According to HSE06 hybrid DFT, a Hf-on-Zr substitution neighboring a Mg-on-Zr substitution in monoclinic zirconia (charge -1, spin 1/2, about C1 symmetry, nucleus: Mg with 6 O at 2.02 to 2.24 Å, part of the defect, 2.18 Å from the atom with the most spin) (remark: this charge is never the stable one) has a magnesium-25 quadrupole coupling constant eQV_zz/h of 5.00 MHz, a quadrupolar asymmetry parameter η<sub>Q</sub> of 0.14, a N↑ − N↓ in the atom's Voronoi cell of -0.004 electrons, an integrated s spin density inside the atomic PAW sphere of -0.001 electrons and an integrated p spin density inside the atomic PAW sphere of -0.001 electrons.
According to r2SCAN+rVV10, initially bare In0.5Ga0.5As(110), after adsorbing 2.7 Cl per nm² (1.46 nm² cell) (remark: a rebuilt layer, which a real surface needn't reach; from a provisional projection; the alloy is an ordered stand-in) has a Cl–In ICOHP averaged over added Cl coordinated to 1 Ga and 1 In of -3.43 eV, a mean Cl-In bond order ICOBI for added Cl bonded to 1 Ga and 1 In of 0.50, a mean ICOHP of the Cl–Ga bonds of added Cl with 1 Ga and 1 In neighbors of -4.31 eV and a mean Cl–Ga ICOBI bond order of added Cl atoms bonded to 1 Ga and 1 In of 0.58.